Crystal & Space group & Case & Method & Total magnetic moment per atom [μ_B/atom] \\
\hline
Mn2CuAl & Pmmm & (110) surface, 8.6 Å film & GGA-PBEsol & 1.5 \\